Relaxed structures from a DFT study of one H2O molecule on free-standing monolayer h-BN with a triangular 16-atom hole (ten B and six N) whose 12 rim atoms are replaced by O; the relaxed defect's two sides differ

They can include metastable forms, forms that only their symmetry keeps from distorting, and reference structures, such as a clean host or a free molecule. Many lattices were held, and may come from another functional. Learned potentials proposed many of the starting structures, and made any amorphous part.

A sheet (54 B, 2 H, 46 N and 13 O atoms), relaxed in r2SCAN+rVV10:
115
Lattice="19.9864 0 0 -9.9932 17.3087 0 0 0 14" pbc="T T F"
O 5.032 1.329 5.934
N 6.167 3.56 5.945
O 1.231 3.692 5.948
O 3.668 3.694 5.926
O 14.966 1.328 5.96
N 7.483 1.432 5.995
N 10 1.446 6.018
N 12.516 1.432 6.006
B 6.197 2.1 5.956
B 13.806 2.097 5.973
B 8.739 2.16 5.99
B 11.262 2.159 5.995
N 8.729 3.603 5.961
N 11.271 3.603 5.965
N 13.833 3.56 5.961
O -1.217 3.692 5.96
O 16.332 3.694 5.954
B 4.917 4.317 5.956
B 7.452 4.302 5.956
B 10 4.324 5.96
B 12.55 4.301 5.964
B 15.086 4.314 5.972
B -2.443 4.354 5.992
B 0.006 4.352 6
B 2.454 4.357 5.986
N 4.982 5.764 6.001
N 7.485 5.758 5.964
N 10 5.773 5.955
N 12.515 5.758 5.97
N 15.018 5.764 6.01
B 6.24 6.488 5.998
B 8.745 6.498 5.963
B 11.255 6.498 5.965
B 13.76 6.487 6.003
N 6.252 7.937 6.03
N 13.748 7.937 6.031
N 8.756 7.959 5.971
N 11.244 7.959 5.973
B 7.501 8.673 6.005
B 10 8.717 5.97
B 12.499 8.673 6.006
N 7.498 10.123 6.016
N 12.501 10.123 6.015
N 9.999 10.199 5.968
B 8.72 10.907 5.98
B 11.279 10.907 5.98
O 8.633 12.296 5.965
O 11.365 12.297 5.965
B -7.444 13.016 6.001
B 7.456 13.015 6.004
O -7.405 14.409 5.971
O 7.416 14.407 5.976
B -6.222 15.138 6.007
B 6.233 15.138 6.016
O -6.181 16.529 5.955
O 6.192 16.527 5.974
B -4.994 17.255 5.989
B 5.007 17.258 5.999
B 9.999 0.003 6.079
N -2.472 5.793 6.065
N 0.007 5.792 6.092
N 2.486 5.793 6.068
B -3.729 6.5 6.066
B -1.235 6.517 6.117
B 1.248 6.517 6.121
B 3.743 6.501 6.065
N -3.739 7.94 6.12
N 3.752 7.94 6.122
B -4.989 8.658 6.092
B 5.002 8.658 6.094
N -4.986 10.1 6.121
N 4.998 10.1 6.125
B -6.228 10.828 6.07
B 6.241 10.828 6.074
N -6.212 12.271 6.071
N 6.224 12.27 6.077
B -4.967 12.981 6.12
B 4.979 12.98 6.129
N -4.973 14.418 6.093
N 4.985 14.417 6.102
B -3.726 15.131 6.116
B 3.737 15.13 6.123
N -3.733 16.565 6.061
N -1.241 16.588 6.107
N 1.253 16.587 6.11
N 3.745 16.564 6.068
B -2.492 17.299 6.056
B 2.505 17.299 6.062
N -1.24 7.951 6.183
N 1.253 7.95 6.188
B -2.491 8.663 6.177
B 0.007 8.669 6.216
B 2.505 8.663 6.183
N -2.49 10.101 6.215
N 2.502 10.101 6.225
B -3.736 10.819 6.178
B 3.749 10.819 6.186
N -3.728 12.259 6.183
N 3.739 12.258 6.194
B -2.482 12.979 6.212
B 2.494 12.979 6.221
N -2.481 14.418 6.18
N 0.006 14.425 6.212
N 2.493 14.418 6.188
B -1.239 15.146 6.171
B 1.25 15.146 6.174
N 0.006 10.105 6.259
B -1.242 10.822 6.25
B 1.254 10.822 6.256
N -1.239 12.261 6.256
N 1.25 12.261 6.263
B 0.006 12.984 6.251
H 3.353 1.943 7.206
H 2.157 1.262 7.864
O 2.972 1.735 8.074

A sheet (54 B, 2 H, 46 N and 13 O atoms), relaxed in r2SCAN+rVV10:
115
Lattice="19.9864 0 0 -9.9932 17.3087 0 0 0 14" pbc="T T F"
O 14.965 1.33 5.941
O 16.33 3.695 5.945
O 5.032 1.329 5.978
N 7.482 1.433 6.024
N 9.998 1.446 6.037
N 12.515 1.433 6.01
B 6.192 2.099 5.992
B 13.801 2.1 5.968
B 8.736 2.16 6.015
B 11.259 2.161 6.008
N 6.165 3.561 5.983
N 8.727 3.604 5.986
N 11.268 3.604 5.978
N 13.831 3.561 5.961
O -1.22 3.693 5.969
O 1.228 3.694 5.98
O 3.665 3.695 5.975
B 4.912 4.315 5.994
B 7.448 4.302 5.985
B 9.998 4.326 5.979
B 12.546 4.303 5.973
B 15.081 4.318 5.974
B -2.443 4.358 6.007
B 0.005 4.353 6.022
B 2.455 4.355 6.014
N 4.98 5.765 6.031
N 7.483 5.759 5.99
N 9.998 5.774 5.973
N 12.513 5.759 5.983
N 15.016 5.765 6.023
B 6.237 6.488 6.023
B 8.743 6.499 5.983
B 11.252 6.499 5.981
B 13.758 6.489 6.018
N 6.25 7.938 6.049
N 8.754 7.96 5.989
N 11.242 7.96 5.989
B 7.499 8.674 6.021
B 9.998 8.719 5.985
B 12.497 8.674 6.024
N 7.497 10.124 6.027
N 12.5 10.124 6.033
N 9.998 10.201 5.981
B 8.718 10.908 5.99
B 11.278 10.908 5.995
O 8.632 12.298 5.969
O 11.364 12.297 5.98
B -7.445 13.016 6.02
B 7.455 13.016 6.006
O -7.404 14.408 5.992
O 7.415 14.409 5.972
B -6.222 15.139 6.03
B 6.232 15.138 6.011
O -6.18 16.528 5.99
O 6.191 16.528 5.953
B -4.995 17.259 6.015
B 5.005 17.255 5.995
B 9.999 0.004 6.099
N -2.474 5.794 6.093
N 0.004 5.793 6.118
N 2.484 5.794 6.091
B -3.731 6.502 6.09
B -1.237 6.518 6.148
B 1.246 6.518 6.145
B 3.741 6.502 6.088
N -3.74 7.941 6.149
N 3.75 7.942 6.14
N 13.746 7.938 6.051
B -4.991 8.659 6.117
B 5.001 8.66 6.11
N -4.987 10.101 6.146
N 4.997 10.102 6.136
B -6.229 10.829 6.092
B 6.239 10.829 6.082
N -6.213 12.271 6.093
N 6.223 12.272 6.081
B -4.967 12.981 6.142
B 4.978 12.982 6.135
N -4.973 14.418 6.113
N 4.984 14.419 6.106
B -3.726 15.131 6.136
B 3.737 15.132 6.133
N -3.733 16.565 6.082
N -1.241 16.588 6.129
N 1.253 16.589 6.127
N 3.744 16.565 6.075
B -2.493 17.3 6.079
B 2.504 17.3 6.072
N -1.242 7.952 6.217
N 1.252 7.952 6.212
B -2.493 8.664 6.211
B 0.005 8.67 6.245
B 2.503 8.664 6.203
N -2.491 10.102 6.249
N 2.501 10.102 6.242
B -3.738 10.82 6.206
B 3.748 10.82 6.199
N -3.728 12.259 6.209
N 3.739 12.26 6.205
B -2.482 12.98 6.236
B 2.493 12.98 6.235
N -2.481 14.419 6.201
N 0.006 14.426 6.233
N 2.492 14.419 6.202
B -1.239 15.147 6.192
B 1.25 15.147 6.192
N 0.005 10.106 6.287
B -1.243 10.823 6.28
B 1.253 10.823 6.277
N -1.239 12.262 6.282
N 1.25 12.262 6.281
B 0.005 12.985 6.272
H 16.639 1.922 7.206
H 17.89 1.304 7.817
O 17.042 1.696 8.059

A sheet (54 B, 2 H, 46 N and 13 O atoms), relaxed in r2SCAN+rVV10:
115
Lattice="19.9864 0 0 -9.9932 17.3087 0 0 0 14" pbc="T T F"
O 5.032 1.323 6.302
O 14.965 1.322 6.268
N 7.482 1.426 6.343
N 12.515 1.426 6.331
B 6.191 2.091 6.314
B 13.804 2.093 6.293
B 8.736 2.153 6.333
B 11.26 2.154 6.328
N 6.165 3.554 6.303
N 8.728 3.597 6.305
N 11.269 3.597 6.299
N 13.832 3.554 6.284
O -1.22 3.683 6.312
O 1.228 3.685 6.312
O 3.666 3.687 6.301
O 16.331 3.688 6.275
B 0.01 4.346 6.347
B 2.456 4.347 6.335
B 4.913 4.307 6.313
B 7.449 4.295 6.304
B 9.998 4.318 6.298
B 12.548 4.295 6.293
B 15.083 4.308 6.297
B -2.45 4.351 6.327
N 4.98 5.758 6.341
N 7.483 5.752 6.305
N 9.998 5.767 6.291
N 12.513 5.752 6.299
N 15.016 5.758 6.334
B 6.238 6.481 6.333
B 8.744 6.492 6.299
B 11.253 6.492 6.297
B 13.758 6.481 6.328
N 8.754 7.953 6.303
N 11.243 7.953 6.303
B 7.5 8.667 6.33
B 9.998 8.711 6.3
B 12.497 8.667 6.331
N 7.498 10.117 6.336
N 12.5 10.117 6.34
N 9.998 10.193 6.297
B 8.72 10.901 6.306
B 11.278 10.902 6.309
O 8.633 12.291 6.291
O 11.364 12.29 6.297
B -7.446 13.01 6.332
B 7.457 13.009 6.325
O -7.405 14.401 6.309
O 7.416 14.403 6.3
B -6.224 15.133 6.346
B 6.234 15.128 6.337
O -6.181 16.522 6.31
O 6.193 16.524 6.301
B -4.997 17.253 6.335
B 5 17.255 6.319
N 9.999 1.44 6.353
N -2.474 5.788 6.389
N 0.005 5.786 6.414
N 2.484 5.787 6.391
B -3.732 6.495 6.385
B -1.236 6.512 6.434
B 1.247 6.511 6.433
B 3.741 6.494 6.387
N -3.74 7.934 6.429
N 3.75 7.934 6.427
N 6.251 7.931 6.353
N 13.746 7.931 6.353
B -4.991 8.653 6.405
B 5.001 8.652 6.402
N -4.987 10.094 6.431
N 4.997 10.094 6.425
B -6.229 10.822 6.389
B 6.24 10.822 6.382
N -6.213 12.264 6.393
N 6.224 12.265 6.384
B -4.968 12.974 6.437
B 4.979 12.974 6.428
N -4.974 14.411 6.418
N 4.985 14.412 6.407
B -3.727 15.125 6.438
B 3.736 15.124 6.429
N -3.734 16.558 6.395
N -1.242 16.581 6.433
N 1.252 16.581 6.428
N 3.744 16.558 6.383
B -2.494 17.293 6.391
B 0.005 17.305 6.406
B 2.502 17.294 6.382
N -1.241 7.945 6.486
N 1.252 7.945 6.484
B -2.493 8.657 6.479
B 0.006 8.664 6.509
B 2.503 8.657 6.476
N -2.49 10.095 6.511
N 0.006 10.1 6.542
N 2.501 10.095 6.506
B -3.737 10.813 6.481
B -1.243 10.816 6.538
B 1.253 10.816 6.536
B 3.748 10.813 6.474
N -3.728 12.252 6.489
N -1.239 12.255 6.545
N 1.25 12.255 6.542
N 3.739 12.253 6.482
B -2.483 12.973 6.513
B 0.005 12.978 6.539
B 2.493 12.973 6.508
N -2.481 14.412 6.49
N 0.005 14.419 6.513
N 2.492 14.412 6.484
B -1.24 15.14 6.483
B 1.25 15.14 6.479
H 17.655 0.46 7.147
H 18.425 1.782 7.157
O 18.138 1.059 7.732

A sheet (54 B, 2 H, 46 N and 13 O atoms), relaxed in r2SCAN+rVV10:
115
Lattice="19.9864 0 0 -9.9932 17.3087 0 0 0 14" pbc="T T F"
O 17.033 1.71 5.91
H 17.905 1.375 6.154
H 16.62 1.926 6.76
O 5.029 1.335 7.985
O 14.965 1.337 8.048
N 7.48 1.438 8.017
N 12.513 1.438 8.049
N 9.996 1.451 8.039
B 6.189 2.103 7.999
B 13.8 2.106 8.044
B 8.734 2.165 8.022
B 11.257 2.166 8.038
N 6.163 3.565 7.998
N 8.725 3.608 8.01
N 11.266 3.609 8.024
N 13.829 3.566 8.037
O -1.223 3.693 8.029
O 1.227 3.693 8.011
O 3.664 3.697 8
O 16.326 3.696 8.049
B 4.91 4.318 8
B 7.446 4.306 8.002
B 9.995 4.33 8.013
B 12.544 4.307 8.026
B 15.078 4.321 8.039
B -2.446 4.359 8.032
B 0.003 4.354 8.024
B 2.453 4.357 8.01
N -2.476 5.798 8.037
N 0.002 5.797 8.036
N 2.481 5.798 8.022
N 4.978 5.769 8.006
N 7.481 5.763 8.001
N 9.996 5.779 8.007
N 12.51 5.763 8.019
N 15.013 5.769 8.035
B -3.733 6.506 8.039
B -1.238 6.522 8.043
B 1.244 6.522 8.037
B 3.739 6.505 8.02
B 6.236 6.492 8.006
B 8.741 6.503 8.003
B 11.25 6.503 8.011
B 13.756 6.493 8.026
N -3.742 7.945 8.045
N 3.748 7.946 8.034
N 6.248 7.942 8.013
N 13.744 7.942 8.023
N 8.752 7.964 8.004
N 11.24 7.964 8.007
B -4.992 8.664 8.036
B 4.998 8.664 8.029
B 7.498 8.678 8.01
B 9.996 8.722 8.004
B 12.494 8.678 8.013
N -4.989 10.105 8.038
N 4.995 10.106 8.042
N 7.496 10.128 8.017
N 12.497 10.128 8.008
N 9.996 10.204 8.002
B -6.231 10.833 8.02
B 6.238 10.834 8.033
B 8.717 10.913 8.011
B 11.275 10.913 7.998
N -6.215 12.275 8.017
N 6.222 12.276 8.041
O 8.632 12.302 8.018
O 11.36 12.302 7.985
B -7.448 13.021 7.994
B -4.969 12.985 8.034
B 7.456 13.022 8.032
O -7.409 14.414 7.982
N -4.976 14.423 8.026
O 7.417 14.415 8.037
B -6.226 15.144 7.996
B -3.728 15.136 8.041
B 6.234 15.144 8.048
O -6.185 16.534 7.982
N -3.736 16.569 8.026
B -4.998 17.264 7.997
B -2.495 17.304 8.034
B 5.005 17.261 8.048
B 9.996 0.008 8.057
N -1.243 7.957 8.059
N 1.249 7.957 8.055
B -2.494 8.669 8.058
B 0.003 8.675 8.066
B 2.5 8.669 8.053
N -2.492 10.107 8.069
N 0.003 10.111 8.08
N 2.498 10.107 8.068
B -3.738 10.824 8.056
B -1.244 10.827 8.08
B 1.251 10.827 8.081
B 3.745 10.825 8.061
N -3.729 12.264 8.058
N -1.241 12.266 8.086
N 1.247 12.266 8.09
N 3.736 12.264 8.07
B -2.484 12.984 8.072
B 0.003 12.988 8.089
B 2.49 12.984 8.082
B 4.976 12.986 8.057
N -2.483 14.422 8.067
N 0.003 14.429 8.086
N 2.49 14.423 8.081
N 4.983 14.423 8.058
B 3.735 15.136 8.066
B -1.241 15.15 8.072
B 1.248 15.15 8.08
O 6.192 16.536 8.056
N -1.244 16.592 8.058
N 1.25 16.592 8.069
N 3.743 16.57 8.058
B 2.502 17.305 8.059
